DFT results

crystal & symmetry & case & functional & remark & result \\
\hline
cubic Y2O3 & - & germanium-germanium pair (Ge_Y–Ge_Y), charge -2, on the Y site with 6 O at 2.25 to 2.33 Å and the Y site with 6 O at 2.28 Å, atom: Ge with 3 O at 1.86 to 2.10 Å, part of the defect & HSE06 ΔSCF on r2SCAN geometries & such values missed their lab check & Ge 2p core-level shift with respect to Ge_Y in the +1 charge state -2.58 eV \\
beta-Ga2O3 & - & lithium incorporated on the gallium sublattice, charge +1, spin 3/2, on the Ga site with 4 O at a mean 1.84 Å, about Cs symmetry, nucleus: Ga with 4 O at 1.82 to 1.89 Å, 3.54 Å from the atom with the most spin, mean of 2 alike & PBEsol on HSE06 geometries & the ground state is unsure & net unpaired spin inside the atomic Voronoi polyhedron -0.004 electrons \\
amorphous GaZnO_x (Ga/Zn = 1/2) & - & Ga atom (bonded to 4 O at 1.82 to 1.89 Å), quenched, defect-free, sample ID 6 & HSE06 on r2SCAN geometries & such values missed their lab check; a learned potential made the glass & C_Q(⁷¹Ga) -11.7 MHz \\
amorphous In-Ga-Zn-O (In:Ga:Zn = 2:3:1) & - & O atom (bonded to 2 In, 1 Ga and 1 Zn; 3.00 Å from the defect) at interstitial H (charge -1; as H on metal; nearest metals Ga at 1.9 Å, In at 1.9 Å, Ga at 3.0 Å, Ga at 3.2 Å and Ga at 3.3 Å) & r2SCAN meta-GGA & not checked against measurements; a learned potential made the glass; usually not the lowest form at this charge; without the cell's charged background, about 0.2 eV higher per unit of positive charge; with the core hole its sign may differ & O 1s binding energy shift without final-state effects, relative to the O average in the defect-free film -0.04 eV; initial-state chemical shift of the O 1s XPS binding energy from the same atom's defect-free value -0.21 eV \\
slab model of the orthorhombic Pbcn Hf0.5Zr0.5O2 (111) surface (free-standing, 5 cation layers) & - & indexed using lattice parameters 4.9, 5.7 and 5.2 Å, alternating planes of hafnium and zirconium, uptake of 1 HF per 48 Å² cell on each face & r2SCAN+rVV10 & not checked against measurements; it may have no barrier to the lower form; only metastable & surface energy (mean of both faces, relative to the crystal and free HF at 0 K) 0.75 J m⁻²; relative energy (references: bulk monoclinic P21/c and free HF, 0 K) 357.1 meV per cation; energy relative to the most stable structure found for this film 66 meV per cation \\
RuCp2 adsorbed on GaAs(110), with one OH on each top Ga and one H on each top As & - & associative (non-dissociative) adsorption at 0.74 nm⁻² & rev-vdW-DF2//r2SCAN+rVV10 & not checked against measurements; the surface is metastable, as it has a lower form & E_slab+ads − E_slab − E_ads,free -0.56 eV \\
Bi_4 on α-Al2O3(0001) with 15.3 μ-OH per nm² (hydroxylated surface) & - & lowest-energy structure found, unreacted with the surface & HSE06+D3(BJ)//r2SCAN+rVV10 & the same calculation in r2SCAN+rVV10 missed its lab check & average adatom–adatom binding energy per atom of the cluster, isolated-adatom reference (positive = attractive) 1.85 eV; average energy per atom needed to remove all atoms of the cluster from the surface to vacuum as free atoms 2.35 eV; energy cost of dividing into two surface-bound clusters with 2 and 2 atoms 2.94 eV \\
a single W adatom on one layer of pseudomorphic Zn on Cu(111) & - & - & DFT (PBEsol) & not checked against measurements; the adatom is only metastable, as it can enter the surface; the adatom is metastable, as it's lower once it enters or rearranges the surface; functionals disagree on its spin; the added element's arrangement is assumed & surface exchange barrier 1.028 eV \\
a 6-atom In cluster on bare TaC(100) & - & unreacted with the surface & RPBE & the same calculation in r2SCAN+rVV10 missed its lab check; a larger cell may hold a lower, longer shape & energy of the heaped or upright form relative to the flat-lying form 0.26 eV \\
H-covered InN(000-1) & - & reaction CH3(g) + H* → CH4(g) (abstraction by a radical) at a surface N atom, H on three top atoms in four, 1.30 nm² cell & r2SCAN+rVV10 & this method missed its lab check on barriers & ΔE‡ (from the adsorbed state) 0.45 eV; transition-state energy relative to the separated reactants 0.23 eV; activation energy of the reverse reaction starting from the adsorbed products 0.41 eV \\
protonolysis reaction Ga(CH3)2I(g) + HI(g) → Ga(CH3)I2(g) + CH4(g) & - & - & transition-state theory with Eckart tunneling on ωB97M-V//ωB97X-D3(BJ) & this method missed its lab check on rates & log10 of the ratio of reaction rate to collision rate at 100 °C in the high-pressure limit -10.0; log10 of the ratio of reaction rate to collision rate at 200 °C in the high-pressure limit -8.8; log10 of the ratio of reaction rate to collision rate at 300 °C in the high-pressure limit -7.9; log10 of the ratio of reaction rate to collision rate at 400 °C in the high-pressure limit -7.2 \\
rutile SnO2 & - & zinc-hydrogen pair (Zn_Sn–H_i), charge 0, spin 1/2, about C1 symmetry, nucleus: Sn with 6 O at 2.05 to 2.08 Å, 4.8 Å from the atom with the most spin & DD-PBE0 on HSE06 geometries & - & net unpaired spin inside the atomic Voronoi polyhedron 0.000 electrons \\
4H-SiC & P63mc & In on C's site, 4H polytype, hexagonal (h) C site, charge -1 & PBEsol (partly with r2SCAN force constants) + T-matrix & not checked against measurements; the defect's scattering is probably a little low; a charged defect's resonance can depend on the cell's size; from a small supercell, whose images affect the defect strongly & frequency of the lowest phonon-scattering resonance, sharp or broad, determined from scattering phase shifts 3.4 THz \\
hexagonal Co & P63/mmc & cleavage along a (0001) plane doped with Ca at Co sites, Ca coverage 4.78 atoms nm⁻² or 1 per 4 primitive 1×1 cells, no net cell charge, cleavage through a 1.98 Å interlayer gap & DFT (PBEsol) & - & unrelaxed separation energy at an opening displacement of 0.25 Å 0.315 J m⁻²; unrelaxed separation energy at an opening displacement of 0.45 Å 0.819 J m⁻²; unrelaxed separation energy at an opening displacement of 0.57 Å 1.158 J m⁻²; unrelaxed separation energy at an opening displacement of 0.65 Å 1.386 J m⁻²; unrelaxed separation energy at an opening displacement of 0.9 Å 2.052 J m⁻²; unrelaxed separation energy at an opening displacement of 1.4 Å 3.076 J m⁻² \\
Si-H bond oxidation by aqueous ClO⁻ (SiGe cluster model SiH(GeH3)2-H) & - & 3 more waters included explicitly, 1 mol dm⁻³ etchant, oxidation proceeds stepwise & LC-ωPBE-D3(BJ)/SMD//B3LYP-D4 & this method missed its lab check; the change with temperature is unreliable; only the oxidant's O transfer was searched, and its Cl transfer may be much faster & log10 of the Eyring rate constant per bond (s⁻¹) at 80 °C and 1 M etchant -7.7 \\
Si(100)-(2×1):H with one H per dimer atom & - & etch step (*Si)2(*SiH)Si• + Cl2(g) → (*Si)2(*SiH)SiCl + Cl(g) (the dangling bond taking Cl from Cl2), lateral cell size: 1.18 nm² & RPBE//r2SCAN+rVV10 & r2SCAN+rVV10 missed its lab check on barriers; semilocal DFT tends to lower or remove radicals' barriers & barrier height ΔE‡ above the adsorbed pre-reaction complex 0.14 eV \\
extra Ti atom in fluorosilicate glass (SiOF) with 7% F & - & charge +1, Fermi level at the gap centre, ⟨lowest-energy site⟩ averaged over the simulation cells & HSE06 on r2SCAN geometries & not checked against measurements; the glass is a bond-switching model & incorporation energy relative to an isolated Ti atom -3.43 eV \\
(10-10) surface of β-Si3N4 with NH2 and NH coverages of 4.5 and 4.5 nm⁻² & - & O atom (in CHO2; bonded to C, and to Si of the surface) of the adsorbed product of the step NH2* + HCOOH → O2CH* + NH3, adsorbed at a surface density of 0.76 × 10¹⁴ per cm² & r2SCAN on r2SCAN+rVV10 geometries & the product may have lower forms & ground-state partial charge on O from Bader analysis -1.41 e; O Bader charge (core-hole state, incl. hole charge) -0.82 e; extra electrons in the adsorbate's Bader volumes with the core hole relative to the ground state (overestimate of charge transfer) 0.21 \\
cubic Ir & Fm-3m & cleavage along a (111) plane doped with Pt at Ir sites, Pt coverage 3.91 atoms nm⁻² or 1 per 4 primitive 1×1 cells, no net cell charge, cleavage through a 2.22 Å interlayer gap & RPBE on rescaled r2SCAN geometries & the same calculation in r2SCAN missed its lab check & relaxed ΔW_sep per Pt atom (bulk-to-surface E_seg, negative if embrittling) -0.56 eV; change in relaxed work of separation ΔW_sep/W_sep,0 relative to the pure crystal -8.3 % \\
hexagonal TaN & P-62m & Ge_i diffusion & PBEsol on r2SCAN geometries & not checked against measurements & migration energy along [001] 3.89 eV; upper bound on the 3D migration barrier 4.02 eV; relative energy of the true interstitial configuration, referenced to the most stable configuration with the atom on a host site 2.23 eV; diffusion barrier between interstitial sites, excluding paths that rest on a host atom's site 1.79 eV \\
Ge(100)-(2×1), with one H on each dimer atom & - & reaction Ge-H* + Si2Cl6 → Ge-Si(SiCl3)Cl2* + HCl (ligand exchange on a hydrogen-ended surface; SiCl3 = trichlorosilyl), 1.28 nm² cell & transition-state theory on HSE06-D3(BJ)//r2SCAN+rVV10 & not checked against measurements & log10 k_ads→TS (k in s⁻¹) at 300 °C -1.0; log10 k_ads→TS (k in s⁻¹) at 400 °C 1.1 \\
amorphous In-Ga-Zn-O (In:Ga:Zn = 1:3:2) & - & In atom (bonded to 5 O; 3.84 Å from the defect) at an O vacancy (charge +2; the missing O was bonded to 2 Ga; nearest metals Ga at 1.6 Å, Ga at 2.7 Å, Zn at 2.8 Å, Ga at 3.1 Å and In at 3.5 Å) & r2SCAN meta-GGA & such values missed their lab check, which had only other elements; a learned potential made the glass; includes a lasting rearrangement of the glass & ¹¹⁵In NMR quadrupolar coupling parameter C_Q -199 MHz; electric field gradient asymmetry parameter 0.88 \\
H interstitial in amorphous In-Ga-Zn-O (In:Ga:Zn = 2:2:1) & - & N = 168 atoms, sample 7 & HSE06 (relaxed in HSE06) + transition-state theory with r2SCAN prefactors & a learned potential made the glass; the activation energy is too high, to judge by measurements & log10 of the defect diffusion coefficient in cm²/s for charge state +1 at 100 °C -15.5; log10 of the defect diffusion coefficient in cm²/s for charge state +1 at 200 °C -12.5; log10 of the defect diffusion coefficient in cm²/s for charge state +1 at 300 °C -10.7; log10 of the defect diffusion coefficient in cm²/s for charge state +1 at 400 °C -9.4 \\
tetragonal HfO2:La,V (P42/nmc, 6.25% La and 6.25% V relative to all cations) & - & unstressed, disorder represented by a single Hf28La2V2O64 quasirandom cell & r2SCAN+rVV10 & not checked against measurements; the tetragonal cell is distorted, and is tetragonal only on average; the cell is held, and may deform if free & ε∞ (mean) 4.86 \\
reaction Al(C2H5)3* → Al(C2H5)2* + C2H5* on Al-terminated γ-TiAl(110) precovered with 6.6 C2H5 per nm² & - & periodic surface cell of 1.37 square nanometres & harmonic transition-state theory on rev-vdW-DF2 & this method missed its lab check on clean surfaces' barriers; the surface itself rearranges; an adsorbed state may be short-lived; the barrier may be too high, as the path starts above the reactants' lowest state; the saddle has no imaginary mode on a rigid slab; the layer rearranges into a higher form than its reference, and a lower one may exist; may include a further rebuilding of the surface; may be too fast, as any rise to the separated fragments isn't counted & log10 k_fwd (s⁻¹) at 200 °C -24.0; log10 k_fwd (s⁻¹) at 300 °C -18.3; log10 k_fwd (s⁻¹) at 400 °C -14.2 \\
reaction NH3* → NH2* + H* on Ru(10-15) precovered with 2.2 TMM per nm² & - & 1.35 nm² cell, tmm: trimethylenemethane & optB88-vdW//rev-vdW-DF2 & the same calculation in rev-vdW-DF2 missed its lab check on clean surfaces' barriers; the layer has a lower arrangement that the search missed; counts from the reactant's rearranged layer; the top may be too high, as its layer is in a higher form than the reactant's; the search may have missed a lower arrangement of the layer; any barrier to entering the layer is left out & apparent activation energy relative to the gas-phase reactant -0.16 eV \\
shorted capacitor of tetragonal (P42/nmc) ZrO2 (100) between RuAl(110) electrodes & - & 8 cation planes thick, clamped to the polar phase's lattice, pseudocubic indices, fourfold axis in the plane along the polar phase's long axis, CsCl-type RuAl strained to fit the film, abrupt single-domain model & r2SCAN+rVV10 & not checked against measurements & zero-field Pz of the mid-film structure (cubic fluorite reference) 0.7 μC/cm²; D at the film center 0.7 μC/cm²; out-of-plane strain ε33 at the film's midplane (reference: bulk at the same in-plane lattice) 0.1 % \\
V_As near the HfO2/InAs(001) interface (In-terminated InAs) & - & depth 1.9 Å into InAs from interface 1 (top cation-terminated InAs(001)/HfO2 interface), bonded to 4 In & HSE06 hybrid DFT & one site in one model; this method missed its lab check & isotropic 115In hyperfine splitting constant of the atom bearing the most spin density, in the -4 charge state 3218.8 MHz \\
W(110) with no preadsorbed species & - & band of the up-and-down vibration of H bonded to three W (mixed with the in-plane vibration of H bonded to three W; one mode per cell) at the reacting site after the step aniline → NHPh* + H* (aniline dissociates at a bond to H), slab model with a cell area of 1.1 nm² & DFT (PBEsol) & not checked against measurements; the product may have lower forms & surface-normal component of the infrared intensity per cell 0.7 km/mol \\
SiHF3_ads on rhodium (100) & - & - & rev-vdW-DF2 & some starts fell apart, so it may be short-lived & change in zero-point vibrational energy (ZPVE) upon adsorption 0.01 eV; net QTAIM charge on the adsorbate -0.05 e; adsorbate-induced work function change, one adsorbate per 1.16 nm² -0.51 eV; highest harmonic wavenumber of the adsorbate 2292 cm^-1 \\
antipolar orthorhombic (Pbca) ZrO2 with Ga on 12.5% of the cation sites and compensating vacancies on 3.12% of the O sites & - & clamped to the polar phase's (001) plane at +2% biaxial strain, in its own lowest orientation, one quasi-random Zr28Ga4O62 cell & r2SCAN meta-GGA & not checked against measurements & theoretical electronic band gap (counting any defect levels) 4.05 eV \\
La_Hf substitution in the TiN(001)/amorphous HfO2/TiN(001) sandwich & - & in amorphous HfO2, 5.4 Å from the outermost electrode layer at interface 1, site with 6 O nearest neighbours, areal density 8.6×10¹³ cm⁻² & r2SCAN meta-GGA & one site in one model; not checked against measurements & defect formation energy (DFE) at the electrode's EF, w.r.t. La(dhcp) and Hf(hcp) 0.65 eV \\